[r2SCAN+U] orthorhombic Co₃Li₅O₈ (space group F222): mean atomic volume = 7.9 A^3/atom
[r2SCAN] SiB4CO6 (space group P63mc): mean atomic volume = 7.4 A^3/atom